First-principles data

## MgCd2HgTe4 (space group I-4), P substituting for Te, 1 in 16
DFT-HSE06 results
remark: doubtful: a missing or small moment may come from starting with too little spin, or none
theoretical energy separation between the highest filled and lowest empty states: 0.000 eV

## CaV$_{2}$O$_{5}$ (space group P2$_{1}$/m, No. 11), Lu dopant on a Ca site, site fraction 1/4
DFT-r2SCAN results
theoretical energy separation between the highest filled and lowest empty states: 0.000 eV

## Ta$_{2}$Nb$_{4}$As$_{3}$P$_{3}$ (space group C2, No. 5), neutral P-on-Nb antisite (site 3 of 3), simulation box of 36 atoms
DFT-PBEsol results
theoretical energy separation between the highest filled and lowest empty states: 0.000 eV

## CuN$_{3}$C$_{3}$H$_{4}$Cl (space group P$\bar{1}$, No. 2), neutral C self-interstitial, simulation box of 24 atoms
HSE06+D3(BJ) results
theoretical energy separation between the highest filled and lowest empty states: 1.857 eV
total magnetization of the cell: 2 Bohr magnetons

## Cs$_{2}$Mn$_{3}$Te$_{4}$ (space group Ibam, No. 72), Bi dopant on a Te site, site fraction 1/16
DFT-HSE06 results
remark: not the ground state
theoretical energy separation between the highest filled and lowest empty states: 0.871 eV
total magnetization of the cell: 59 Bohr magnetons
highest spin magnetic moment among all atomic sites: 4.520 Bohr magnetons

## ZrSnS$_{3}$Se (space group Cm, No. 8), neutral S vacancy (site 3 of 3), simulation box of 36 atoms
DFT (LDA) results
theoretical energy separation between the highest filled and lowest empty states: 0.000 eV

## HfZr$_{2}$S$_{4}$Se$_{2}$ (space group P3m1, No. 156), La dopant on a Hf site, site fraction 1/4
HSE06+D3(BJ) results
theoretical energy separation between the highest filled and lowest empty states: 0.000 eV

## Cd2HgSeTe2 (space group P3m1), neutral Hg-on-Cd antisite (next to 3 Se and 1 Te), 36-atom cell
DFT-PBEsol results
theoretical energy separation between the highest filled and lowest empty states: 0.000 eV

## TaNb$_{3}$N$_{4}$ (space group Amm2, No. 38), neutral Ta-on-Nb antisite (site 2 of 3), simulation box of 24 atoms
DFT-HSE06 results
theoretical energy separation between the highest filled and lowest empty states: 0.000 eV

## In$_{3}$Se$_{2}$S (space group P3m1, No. 156), P dopant on a Se site (site 1 of 4), site fraction 1/12
rVV10 results
theoretical energy separation between the highest filled and lowest empty states: 0.000 eV

## Ge$_{2}$SSe (space group P3m1, No. 156), Sb dopant on a S site (site 1 of 3), site fraction 1/12
N12 results
theoretical energy separation between the highest filled and lowest empty states: 0.000 eV

## Cu2CdGeTe4 (space group I-42m), Bi substituting for Cd, 1 in 4
DFT-HSE06 results
theoretical energy separation between the highest filled and lowest empty states: 0.000 eV